| formula | space group | theory | E_mix (ref. ZnO and CdO, both P63mc) [meV/atom] |
|---|---|---|---|
| ZnCd5O6 | P31m | HSE06 | 7.934 |